| crystal | symmetry | case | theory | remark | ²⁷Al quadrupolar coupling constant [MHz] | Voronoi atomic spin population ρ [electrons] |
|---|---|---|---|---|---|---|
| wurtzite AlN | P63mc | Sc on Al's site next to Ti on Al's site, charge -1, spin 1, about Cs symmetry, nucleus: Al with 4 N at 1.85 to 1.92 Å, 3.27 Å from the atom with the most spin, mean of 2 alike | DD-PBE0 on HSE06 geometries | - | -4.79 | 0.005 |
| α-Al2O3 | R-3c | C on Al's site next to a vacancy of Al, charge 0, spin 1, about C1 symmetry, nucleus: Al with 6 O at 1.81 to 2.05 Å, 10.75 Å from the atom with the most spin | PBEsol on HSE06 geometries | the ground state is unsure | 5.60 | -0.004 |